DFT results

## ordered Ba0.5Ca0.5CO3 (P21/m, #11)
DFT-r2SCAN results
main component Vzz of the EFG tensor at Ba: 5.32 ×10²¹ V/m²
asymmetry parameter η of the Ba EFG tensor: 0.85
magnitude of CQ(Ba): 30.4 MHz
highest pure quadrupole resonance frequency of barium: 16.9 MHz
main component Vzz of the EFG tensor at Ca: 0.99 ×10²¹ V/m²
asymmetry parameter η of the Ca EFG tensor: 0.35

## As1 Au1 Fr2 (Cmcm, #63)
r²SCAN+rVV10 results
main component Vzz of the EFG tensor at Fr: -16.2 ×10²¹ V/m²
asymmetry parameter η of the Fr EFG tensor: 0.41
main component Vzz of the EFG tensor at As: -9.76 ×10²¹ V/m²
asymmetry parameter η of the As EFG tensor: 0.19
magnitude of CQ(As): 73.4 MHz
highest pure quadrupole resonance frequency of arsenic: 36.9 MHz

## Dy(OH)2Cl (P21/m)
r²SCAN+rVV10 results
main component Vzz of the EFG tensor at Cl: -4.27 ×10²¹ V/m²
asymmetry parameter η of the Cl EFG tensor: 0.58
magnitude of CQ(Cl): 8.44 MHz
highest pure quadrupole resonance frequency of chlorine: 4.45 MHz

## Ac1 H6 Ru1 Tl1 (P3m1, #156)
DFT-r2SCAN results
main component Vzz of the EFG tensor at Tl: 4.85 ×10²¹ V/m²
asymmetry parameter η of the Tl EFG tensor: 0.00

## MnTaS4 (P2/m)
r²SCAN+rVV10 results
main component Vzz of the EFG tensor at Mn: 2.40 ×10²¹ V/m²
asymmetry parameter η of the Mn EFG tensor: 0.11
magnitude of CQ(Mn): 19.1 MHz
highest pure quadrupole resonance frequency of manganese: 5.72 MHz
main component Vzz of the EFG tensor at Ta: 14.6 ×10²¹ V/m²
asymmetry parameter η of the Ta EFG tensor: 0.88

## Ir2 Pd1 Rh9 (P4/mmm, #123)
DFT-r2SCAN results
main component Vzz of the EFG tensor at Pd: -0.34 ×10²¹ V/m²
asymmetry parameter η of the Pd EFG tensor: 0.00
magnitude of CQ(Pd): 5.48 MHz
highest pure quadrupole resonance frequency of palladium: 1.64 MHz

## Cu2 Ga3 Sc3 (Cmcm, #63)
DFT-r2SCAN results
main component Vzz of the EFG tensor at Cu: 2.87 ×10²¹ V/m²
asymmetry parameter η of the Cu EFG tensor: 0.10
magnitude of CQ(Cu): 15.2 MHz
highest pure quadrupole resonance frequency of copper: 7.63 MHz

## Ag2 Au1 Te2 (C2/m, #12)
r²SCAN+rVV10 results
main component Vzz of the EFG tensor at Ag: -8.23 ×10²¹ V/m²
asymmetry parameter η of the Ag EFG tensor: 0.08
main component Vzz of the EFG tensor at Te: -25.4 ×10²¹ V/m²
asymmetry parameter η of the Te EFG tensor: 0.03